We ran HSE06 on Ga2Te5 in No. 87 and found that its length of lattice vector a is 8.106 Å, its lattice constant c is 6.918 Å, its ρ_calc is 5.680 g/cm3, its mean nearest-neighbor separation is 2.700 Å, its shortest center-to-vertex distance in the Te coordination polyhedron is 2.648 Å and its maximum distance from Te to its first-shell neighbors is 3.011 Å. Experiment gives it a = 7.913, c = 6.848 Å (tetragonal) and a density of 5.85 g/cm³ (tetragonal).

We ran vdW-DF-cx on a nanosheet of ordered InTe0.5Se0.5 and found that its mean 2D Young's modulus is 45.78 N/m.

We ran rMS-RPBEl on cytosine monohydrate (C4H7N3O2) in P21/c and found that its theoretical band gap is 3.5 eV.

We ran PBEsol on rock-salt YSe in Fm-3m and found that its electronic DOS in a window of about ±0.2 eV centered on the Fermi energy is 0.489 states/eV per atom, its average band velocity magnitude at EF is 8.536 10⁵ m/s, its Hill shear modulus is 35.01 GPa, its Young's modulus (Voigt–Reuss–Hill average) is 92.76 GPa, its elastic constant C11 is 220.4 GPa and its elastic constant C12 is 22.14 GPa.

When Fe5Co3NiPd in No. 8 ([010] axis strained by +1.5%, remaining dimensions unchanged) is calculated with PBEsol, the theoretical band gap is 0.0 eV.

We ran PBEsol on CuAg3Si2Se6 in P1 (at 2 GPa) and found that its length of lattice vector a is 6.813 Å, its b lattice parameter is 7.003 Å, its lattice constant c is 6.938 Å, its ρ_calc is 5.823 g/cm3, its mean nearest-neighbor separation is 2.345 Å and its shortest center-to-vertex distance in the Si coordination polyhedron is 2.228 Å.

When CsNa2P in No. 166 is calculated with HSEsol, the me* is 0.16 m₀.

We ran optB88-vdW on Pb3Mg2S5 in I4/mmm (remark: doubtful: it includes the strain energy of another functional's geometry) and found that its enthalpy of formation is -1.0 eV atom⁻¹.

When SrFe2Se6 in No. 162 (0.5 GPa) is calculated with vdW-DF2 (remark: doubtful: the cell's symmetry or starting geometry may have kept it from a lower structure), the net magnetic moment μ is 0.4 μ_B/atom.

When Mn3Pt2Fe3 in No. 166 is calculated with PBEsol (remark: not the ground state), the cell volume per atom is 13 Å³/atom.

When Zr2Ti2CN3 in No. 160 (+2.4% uniaxial strain parallel to [0001]) is calculated with r²SCAN, the electronic DOS in a window of about ±0.2 eV centered on the Fermi energy is 0.341 states/eV per atom, the E_strained − E_unstrained is 7.559 meV per atom and the longitudinal stress in uniaxial tension (+) or compression (−) is 9.400 GPa.

We ran r²SCAN on Pb5SnZnS7 in R3m and found that its cell volume per atom is 25 Å³/atom.

When Fe7Pt in No. 65 (under biaxial strain of -1% in the (010) plane) is calculated with PBEsol, the cell volume per atom is 12 Å³/atom.

We ran PET-OMat-S (machine-learned potential) on CsY5S8 in No. 12 (under biaxial strain of -2.4% in the (001) plane) and found that its E_strained − E_unstrained is 9.738 meV per atom and its mean biaxial stress (tension positive) is -2.393 GPa.

When As4GeS8 in F-43m (at 1.5 GPa) is calculated with r²SCAN, the strong-absorption onset (α = 10 μm⁻¹) is 1.871 eV, the reflectivity at 589 nm is 38.46 %, the index of refraction at 589 nm is 4.120, the optical extinction coefficient at a wavelength of 589 nm is 0.753, the index of refraction at 193 nm is 1.643 and the optical extinction coefficient at a wavelength of 193 nm is 2.183.

When RaSnCl6 in R-3 is calculated with PET-MAD-S 1.6+D3(BJ) (machine-learned potential), the enthalpy of formation is -1.9 eV atom⁻¹.

We ran SOGGA11-X on Mg3Hg2STe4 in No. 160 (+2% uniaxial strain parallel to [1-100]) and found that its theoretical band gap is 2.8 eV.

When FePt3Cd2 in No. 123 is calculated with LDA, the net magnetic moment μ is 0.6 μ_B/atom.

When HfS3 in No. 11 is calculated with PET-MAD-S 1.6+D3(BJ) (machine-learned potential), the cell volume per atom is 20 Å³/atom.

When Hf5Mn4Ru in P4/mmm is calculated with PBEsol, the ρ_calc is 13.05 g/cm3, the mean nearest-neighbor separation is 2.707 Å, the length of lattice vector a is 3.135 Å, the lattice constant c is 15.70 Å and the avg. 1NN shell distance (Hf site) is 2.817 Å.

When Ni2AgCu2 in No. 107 is calculated with PBEsol, the net magnetic moment μ is 0.1 μ_B/atom.

We ran r²SCAN on Cd2Hg2SeTe3 in No. 38 and found that its cell volume per atom is 34 Å³/atom.

We ran MACE-MPA-0 (machine-learned potential) on Ba4RhP in No. 12 (under biaxial strain of -1.6% in the (001) plane) and found that its cell volume per atom is 47 Å³/atom.

When Pd5Cu4 in No. 139 is calculated with OFR2 (remark: doubtful: it includes the strain energy of another functional's geometry), the enthalpy of formation is -0.1 eV atom⁻¹.

We ran PET-OMat-S (machine-learned potential) on BaPdBi2 in No. 63 (remark: without LO-TO splitting) and found that its ω_max(Γ) is 139 cm^-1.

When Ni3Pt4Cu in P4/mmm is calculated with r²SCAN (remark: doubtful; without LO-TO splitting), the ω_max(Γ) is 244 cm^-1.

When ScSb3Se4Te2 in Cm is calculated with HSE06+D3(BJ), the theoretical band gap is 0.8 eV.

When Sr4Ag3Sn in Pmm2 (+2% biaxial strain in the (001) plane) is calculated with r²SCAN, the electronic DOS in a window of about ±0.2 eV centered on the Fermi energy is 0.696 states/eV per atom and the mean biaxial stress (tension positive) is 0.968 GPa.

We ran r²SCAN on Na2O in No. 136 and found that its ρ_calc is 2.096 g/cm3, its mean nearest-neighbor separation is 2.279 Å, its length of lattice vector a is 5.196 Å, its lattice constant c is 3.638 Å and its ⟨dNN⟩ (Na site, 3-fold coordination) is 2.288 Å. As measured, Na2O (fluorite, Fm-3m) has a density of 2.39 g/cm³ (X-ray).

We ran PET-OMat-S (machine-learned potential) on La2PO2 in No. 139 and found that its cell volume per atom is 21 Å³/atom.

We ran SCAN on Ni2Sn3 in No. 164 and found that its electronic DOS in a window of about ±0.2 eV centered on the Fermi energy is 0.513 states/eV per atom.

We ran r²SCAN on hexagonal K3Bi in No. 194 (1 GPa) (remark: without LO-TO splitting) and found that its ω_max(Γ) is 139 cm^-1.